DFT results

Li$_3$NbTe$_2$S$_2$ in Cmm2, no. 35 by PBEsol => computed E$_g$ 1.73 eV
TiSi, (010) film, about 8 Å thick, with Zr for the outermost Ti by PBEsol => work function φ 3.38 eV
InGaNSb in R3m, no. 160, neutral $\mathrm{Ga_{i}}$, 28-atom supercell, referenced to the pure elements by MACE-MPA-0 (machine-learned potential) => formation energy 1.42 eV
ordered Ta$_{0.25}$Nb$_{0.75}$(110) in Fm$\bar{3}$m, no. 225, 4.6 Å thin film by PBEsol => density of states within about 0.2 eV of the Fermi energy 1.343 states/eV per atom